a-SiO2 with OH coverage of 4.1 nm⁻², C atom (in a molecule with no bond to the surface; bonded to 3 H and C; 3.2 Å above the adsorbate-free surface's top heavy atom; one of 2 alike) of intact adsorbed GaEt3, adsorbed at an areal density of 0.69/nm²
functional: PBEsol ΔSCF on r²SCAN+rVV10 geometries
remark: not checked against measurements; one small patch, and a learned potential made the glass; the surface is metastable, as it has a lower form
C 1s CLS (zero at C attached to 3 H and C in gas-phase Et3Ga): -1.07 eV